First-principles data

1. Sr₃AlTi₂O₉ (P-3m1): r²SCAN bulk modulus B_0 180 GPa
2. Rb2LiVS4 (Fddd): r2SCAN+rVV10 bulk modulus B_0 19 GPa
3. BaPdGa₂Ge (I4mm): r²SCAN bulk modulus B_0 68 GPa
4. Y5Ni2In4 (Pbam): r²SCAN bulk modulus B_0 71 GPa
5. Fe₂NiZnN (Cmmm): r²SCAN bulk modulus B_0 181 GPa
6. Mg₄Rh₃Pd (I4/mmm): r²SCAN bulk modulus B_0 123 GPa
7. Sc3RhPdPtGa3 (P-6): r²SCAN bulk modulus B_0 125 GPa
8. BaMg₄Pd (Pmma): r²SCAN bulk modulus B_0 32 GPa
9. SrVMnP2 (I-4m2): r²SCAN bulk modulus B_0 64 GPa
10. NdBi₂O₄Br (P4/mmm): r²SCAN bulk modulus B_0 70 GPa
11. BaInP (Pnma): r2SCAN+rVV10 bulk modulus B_0 45 GPa
12. SrMg₃Cu₈ (R3m): r²SCAN bulk modulus B_0 84 GPa
13. Fe₆IrPt (P4/mmm): r²SCAN bulk modulus B_0 208 GPa
14. NiRh₂Te₄ (C2/m): r²SCAN bulk modulus B_0 76 GPa
15. CoPd₄Al₅ (P4/mmm): r²SCAN bulk modulus B_0 172 GPa
16. YMgAgIn (F-43m): r²SCAN bulk modulus B_0 65 GPa